{"compound": "Mg3ZnNi2In3", "space_group": "#189", "method": "r2SCAN+rVV10", "DOS near EF (about ±0.2 eV) [states/eV per atom]": 0.234}
{"compound": "TiN", "system": "+1% biaxial strain parallel to (111)", "method": "HSE", "DOS near EF (about ±0.2 eV) [states/eV per atom]": 0.327, "average vF [10⁵ m/s]": 9.072, "strain energy Es [meV atom⁻¹]": 3.730, "average in-plane stress (tensile positive) [GPa]": 6.185}
{"compound": "RuAu3", "space_group": "#221", "system": "with the lattice vectors of RuPt3", "method": "PBEsol+SOC", "DOS near EF (about ±0.2 eV) [states/eV per atom]": 1.084, "average vF [10⁵ m/s]": 2.756}
{"compound": "Hf2NbN", "space_group": "Cmmm", "method": "GGA-PBEsol", "DOS near EF (about ±0.2 eV) [states/eV per atom]": 0.503, "average vF [10⁵ m/s]": 3.560, "orientationally averaged unscreened plasma frequency [eV]": 3.814, "ρ × λ (directional average) [10⁻¹⁶ Ω m²]": 15.37}
{"compound": "Ta2V3Nb", "space_group": "R-3m", "method": "GGA-PBEsol", "DOS near EF (about ±0.2 eV) [states/eV per atom]": 1.174, "GH [GPa]": 57.35, "VRH Young's modulus [GPa]": 157.4, "single-crystal elastic constant C11 [GPa]": 281.2, "single-crystal elastic constant C12 [GPa]": 169.8, "single-crystal elastic constant C13 [GPa]": 164.9}
{"compound": "SnCo3Ge2", "space_group": "#191", "method": "HSE", "DOS near EF (about ±0.2 eV) [states/eV per atom]": 0.242}
{"compound": "Co2AlSi2", "space_group": "P-3m1", "system": "+3% biaxial strain in the (0001) plane, other dimensions held", "method": "GGA-PBEsol", "DOS near EF (about ±0.2 eV) [states/eV per atom]": 0.341, "strain energy Es [meV atom⁻¹]": 26.93, "average in-plane stress (tensile positive) [GPa]": 11.00}
{"compound": "Lu", "space_group": "P63/mmc", "system": "+1% biaxial strain in the (11-20) plane", "method": "rev-vdW-DF2", "DOS near EF (about ±0.2 eV) [states/eV per atom]": 1.700, "average vF [10⁵ m/s]": 2.927, "strain energy Es [meV atom⁻¹]": -1.771, "average in-plane stress (tensile positive) [GPa]": 0.976}
{"compound": "CaNiSi2", "space_group": "#160", "method": "WC", "DOS near EF (about ±0.2 eV) [states/eV per atom]": 0.377, "average vF [10⁵ m/s]": 4.700}
{"compound": "LaMo2Si2C", "space_group": "#123", "system": "ε = +2.4% along [110], all other strain components zero", "method": "HSE", "DOS near EF (about ±0.2 eV) [states/eV per atom]": 0.328, "strain energy Es [meV atom⁻¹]": 9.489, "uniaxial tensile stress (negative in compression) [GPa]": 7.439}
{"compound": "Zr6WPt", "space_group": "#139", "method": "r2SCAN+SOC", "DOS near EF (about ±0.2 eV) [states/eV per atom]": 1.037}
{"compound": "Zr6Ga2P", "space_group": "#189", "method": "r2SCAN+D3(BJ)", "DOS near EF (about ±0.2 eV) [states/eV per atom]": 0.794}
{"compound": "ZrPdNiGa", "space_group": "#216", "system": "with the lattice vectors of ZrPdNiSn", "method": "GGA-PBEsol", "DOS near EF (about ±0.2 eV) [states/eV per atom]": 0.770, "average vF [10⁵ m/s]": 3.567, "largest local spin magnetic moment μ_spin [Bohr magnetons]": 0.000}
{"compound": "Ta3NbW2", "space_group": "P4/mmm", "method": "HSE12", "DOS near EF (about ±0.2 eV) [states/eV per atom]": 0.715}
{"compound": "PtPd2", "space_group": "#63", "system": "with the lattice vectors of PtNi2", "method": "r²SCAN", "DOS near EF (about ±0.2 eV) [states/eV per atom]": 1.376}
{"compound": "Zr2Si2TeSe", "space_group": "P4mm", "system": "+2% biaxial strain in the (110) plane", "method": "WC", "DOS near EF (about ±0.2 eV) [states/eV per atom]": 0.187}
{"compound": "TaN2F4", "space_group": "#2", "system": "uniaxial [001] strain of -3%", "method": "rVV10", "DOS near EF (about ±0.2 eV) [states/eV per atom]": 0.684, "strain energy Es [meV atom⁻¹]": 0.640, "uniaxial tensile stress (negative in compression) [GPa]": -0.434}
{"compound": "Pd2CuGa", "space_group": "#123", "method": "r2SCAN+rVV10", "DOS near EF (about ±0.2 eV) [states/eV per atom]": 0.176, "average vF [10⁵ m/s]": 6.444}
{"compound": "Sc2Pd4ZnGa", "space_group": "P4/mmm", "method": "HSE", "DOS near EF (about ±0.2 eV) [states/eV per atom]": 0.449}
{"compound": "Nb3Pd", "space_group": "Pm-3n", "method": "WC", "DOS near EF (about ±0.2 eV) [states/eV per atom]": 1.199}
{"compound": "Nb5Ni", "space_group": "#65", "system": "+1% biaxial strain parallel to (001)", "method": "HSE", "DOS near EF (about ±0.2 eV) [states/eV per atom]": 0.712, "strain energy Es [meV atom⁻¹]": 3.391, "average in-plane stress (tensile positive) [GPa]": 3.191}
{"compound": "TaPd", "space_group": "#129", "system": "uniaxial [100] strain of +0.8%", "method": "SCAN", "DOS near EF (about ±0.2 eV) [states/eV per atom]": 0.496, "average vF [10⁵ m/s]": 4.965, "strain energy Es [meV atom⁻¹]": 0.311, "uniaxial tensile stress (negative in compression) [GPa]": 0.696}
{"compound": "MgTa2Ti", "space_group": "P4/mmm", "method": "GGA-PBEsol", "DOS near EF (about ±0.2 eV) [states/eV per atom]": 1.040, "average vF [10⁵ m/s]": 2.612, "single-crystal elastic constant C11 [GPa]": 239.2, "single-crystal elastic constant C12 [GPa]": 80.18, "single-crystal elastic constant C13 [GPa]": 73.16, "single-crystal elastic constant C33 [GPa]": 218.0}
{"compound": "Cd5Ag", "space_group": "#187", "system": "with the lattice vectors of Au5Ag", "method": "r²SCAN", "remark": "doubtful", "DOS near EF (about ±0.2 eV) [states/eV per atom]": 0.235}
{"compound": "VZn3", "space_group": "#194", "method": "WC", "DOS near EF (about ±0.2 eV) [states/eV per atom]": 0.535, "spin polarization near EF [%]": 18.94, "largest local spin magnetic moment μ_spin [Bohr magnetons]": 0.771}
{"compound": "ScCu2", "space_group": "#191", "method": "GGA-PBEsol", "DOS near EF (about ±0.2 eV) [states/eV per atom]": 0.707, "average vF [10⁵ m/s]": 4.300, "orientationally averaged unscreened plasma frequency [eV]": 5.535, "Drude ħω_p (ab-plane component) [eV]": 6.005, "Drude plasma energy ħω_p along the c axis [eV]": 4.449, "ρ × λ (directional average) [10⁻¹⁶ Ω m²]": 8.586}
{"compound": "ordered Al0.5Ga0.5Pd", "space_group": "#63", "method": "GGA-PBEsol", "DOS near EF (about ±0.2 eV) [states/eV per atom]": 0.338}
{"compound": "La2AgSn3", "space_group": "#8", "method": "GGA-PBEsol", "DOS near EF (about ±0.2 eV) [states/eV per atom]": 0.588, "GH [GPa]": 33.13, "VRH Young's modulus [GPa]": 85.38, "orientationally averaged unscreened plasma frequency [eV]": 2.499, "ρ × λ (directional average) [10⁻¹⁶ Ω m²]": 30.46, "Voigt-Reuss-Hill Poisson ratio ν_VRH": 0.289}
{"compound": "Y2Fe4Si3Ge", "space_group": "Amm2", "system": "+2.4% biaxial strain in the (001) plane", "method": "SCAN", "DOS near EF (about ±0.2 eV) [states/eV per atom]": 0.681}
{"compound": "Zn3Si", "space_group": "#47", "method": "r²SCAN", "DOS near EF (about ±0.2 eV) [states/eV per atom]": 0.281, "average vF [10⁵ m/s]": 13.46, "orientationally averaged unscreened plasma frequency [eV]": 11.29, "ρ × λ (directional average) [10⁻¹⁶ Ω m²]": 6.167}
{"compound": "L12 NbRu3", "system": "-2.4% biaxial strain parallel to (111)", "method": "HSE", "DOS near EF (about ±0.2 eV) [states/eV per atom]": 0.844, "average vF [10⁵ m/s]": 6.252, "strain energy Es [meV atom⁻¹]": 35.30, "average in-plane stress (tensile positive) [GPa]": -17.36}
{"compound": "Ti2ZnGe", "space_group": "#139", "method": "HSE12", "DOS near EF (about ±0.2 eV) [states/eV per atom]": 0.403, "average vF [10⁵ m/s]": 5.699}